When the NaCl-type LuN (001) surface (14.1-Å-thick slab) is calculated with GGA-PBEsol, the ionisation energy is 3.4 eV.